First-principles data

- Mo(110) surface under thermal ALD of Mo with Mo(C₆H₆)(CO)₃, O₂ and H₂ supplied in turn, doses: 10 Pa for 2 s then 100 Pa for 10 s then 100 Pa for 10 s, with 5 s purges: a mean-field microkinetic model on r2SCAN+rVV10//rev-vdW-DF2 (worse than guessing on published processes) (remark: this model missed its lab check; the model has no sink for the precursor's carbon, so any that stays limits growth; saturation is unsure, as dense layers rebuild the surface; no growth of Mo, with solid MoO2 favoured; that may be false, as this functional puts deposition too far uphill; the lack of growth may be false, as a ligand can't leave in the model) net number of Mo atoms deposited per unit area per cycle at 100 °C 0.00 atoms/nm², net number of Mo atoms deposited per unit area per cycle at 200 °C 0.00 atoms/nm²